Computed values

crystal & symmetry & functional & enthalpy of formation [eV/atom] \\
\hline
Ba2RhVO6 & Fm-3m & DFT (PBEsol) & -2.4 \\
TaNb3C2Sb2 & P3m1 & DFT (PBEsol) & -0.5 \\